{"compound": "monoclinic AlNi₂Pt₆", "space_group": "C2/m", "system": "(100) face, 8.1 Å slab", "method": "r2SCAN+rVV10", "net magnetization [Bohr magnetons per atom]": 0.42}
{"compound": "tetragonal Al₅Ru", "space_group": "I4/mcm", "method": "SevenNet-l3i5 (machine-learned potential)", "Hill shear modulus [GPa]": 28.75, "Hill-averaged Young's modulus [GPa]": 79.02, "elastic stiffness c11 [GPa]": 132.9, "elastic stiffness c12 [GPa]": 89.70, "elastic stiffness c13 [GPa]": 74.95, "elastic stiffness c33 [GPa]": 207.9}
{"compound": "PtPb2", "space_group": "I4/mcm", "system": "Bi substituting for Pb, 1 in 16", "method": "WC", "DOS near E_F (about ±0.4 eV) [states/eV per atom]": 0.486}
{"compound": "Rb2Na2Pb4SbAs3", "space_group": "Cm", "method": "GGA-PBEsol", "mean interatomic distance between arsenic and its 3 nearest neighbouring atoms [Å]": 2.829, "mean interatomic distance between antimony and its 3 nearest neighbouring atoms [Å]": 2.968}
{"compound": "ZrS2I2", "space_group": "C2/m", "system": "neutral Zr-on-S antisite (site 1 of 2), 30-atom cell", "method": "HSE06+D3(BJ)", "remark": "doubtful", "theoretical widest band gap in the vicinity of the Fermi level [eV]": 0.875}
{"compound": "orthorhombic Pd₂Nb", "space_group": "Immm", "system": "(010) face, 7.8 Å slab", "method": "TASK", "DOS near E_F (about ±0.2 eV) [states/eV per atom]": 0.714}
{"compound": "orthorhombic AlAu₄Pd", "space_group": "Amm2", "method": "SevenNet-0 (machine-learned potential)", "remark": "doubtful: it relaxed to a cell whose proportions differ from the given one's by over 8%", "volume per atom [Å³ per atom]": 17.1}
{"compound": "Hf4CuS8", "space_group": "I-4m2", "method": "r²SCAN", "DOS near E_F (about ±0.4 eV) [states/eV per atom]": 0.287}
{"compound": "CaPdAgSi2", "space_group": "I-4m2", "method": "PET-OMAD-S (machine-learned potential)", "elastic stiffness c44 [GPa]": 49.04, "Poisson's ratio (Hill)": 0.315, "polycrystalline longitudinal sound velocity [km/s]": 5.154, "isotropic aggregate V_S [km/s]": 2.681, "Debye temperature Θ_D from the average sound velocity [K]": 342.9}
{"compound": "Zr2PS2", "space_group": "R-3m", "system": "I substituting for S, 1 in 14", "method": "MACE-MPA-0 (machine-learned potential)", "remark": "doubtful: it includes the strain energy of another functional's geometry", "substitution energy E_sub [eV]": 0.66}
{"compound": "tetragonal Ta₄HfSi₃", "space_group": "I4/mcm", "method": "r²SCAN", "volume per atom [Å³ per atom]": 16.1}
{"compound": "InTaOBr4", "space_group": "C2", "system": "sheet, 2 layers", "method": "rVV10", "electron affinity (EA) [eV]": 5.22}
{"compound": "monoclinic ordered MoS₀.₆Se₁.₄", "space_group": "Cm", "system": "ultrathin sheet, N = 2 layers", "method": "DFT-LDA", "electron effective mass m* [m0]": 0.51}
{"compound": "orthorhombic CuGeO3", "space_group": "Pmma", "system": "Al substituting for Cu, 1 in 8", "method": "r2SCAN+D3(BJ)-ATM", "remark": "not the ground state", "total magnetization of the cell [μ_B]": 6, "largest atomic spin magnetic moment [μ_B]": 0.680}
{"compound": "1T-NbS2", "space_group": "P-3m1", "system": "Ru substituting for Nb, 1 in 9", "method": "PET-MAD-S 1.6 (machine-learned potential)", "remark": "doubtful: it includes the strain energy of another functional's geometry", "substitution energy E_sub [eV]": 1.70}
{"compound": "AlTa₂C MAX phase", "space_group": "P6₃/mmc", "system": "nickel dopant on an aluminum site, substituted fraction x = 1/8", "method": "HSE", "substitution energy E_sub [eV]": 1.29}